DFT results

- isolated AlN(100) slab of 8 cation planes built from the B1 (Fm-3m) phase, 2×2 lateral supercell (A = 32 Å²), top and bottom surfaces each carrying 2 H2O: one-shot HSE06 on r²SCAN+rVV10 orbitals and geometries (remark: not checked against measurements; it may have no barrier to the lower form; sensitive to the arrangement of H; only metastable; the k-mesh can miss a band edge) EA (bulk band edge, mean of both faces) -4.12 eV
- a free-standing (010) film of 6 cation layers cut from non-polar orthorhombic (Pbcn) ZrO2, indexed on a 5.0 × 5.6 × 5.2 Å cell, with 1 H2O taken up on each face per 26 Å² cell: r²SCAN+rVV10 (remark: not checked against measurements; the Pbcn crystal isn't quite a minimum; it may have no barrier to the lower form; sensitive to the arrangement of H; only metastable; the k-mesh can miss a band edge) EA (bulk band edge, mean of both faces) 2.46 eV